Task: estimate the PBEsol ΔSCF on r2SCAN+rVV10 geometries result for a surface Al atom (bonded to 3 O, and to Cl of the adsorbate; 0.5 Å above the adsorbate-free surface's top heavy atom) beside reacted SiMeCl3 (split into CH3Cl2Si (on Al and O) and Cl (on Al)) on bare α-Al2O3(0001) (coverage 0.73 per nm²) (remark: its lab check passed, but had no case like this; its calibration, in a metal, may not carry over; other products may be lower).
Answer: BE(Al 2p3/2) relative to E_vac of the surface prior to adsorption (single-line experimental calibration) 77.80 eV

Task: estimate the transition-state theory on r2SCAN+rVV10 result for the etch step *In + *OH + HF(g) → *In-F + H2O(g) (HF turning OH into H2O, with its F going to In; once the site has reacted with 1 HF) on amorphous InGaZnO₄ with an unpassivated surface (1.16 nm² cell) (remark: not checked against measurements; one patch of a glass that a learned potential made; the products lie above the transition state).
Answer: log10 of the rate in s⁻¹ at which a free site reacts over the barrier with the gas at 1 Torr, 250 °C 4.8, log10 of the rate in s⁻¹ at which a free site reacts over the barrier with the gas at 1 Torr, 600 °C 3.8, log10 of the rate constant (s⁻¹) from the adsorbed state at 25 °C 8.8, log10 of the rate constant (s⁻¹) from the adsorbed state at 250 °C 10.1 and log10 of the rate constant (s⁻¹) from the adsorbed state at 600 °C 10.7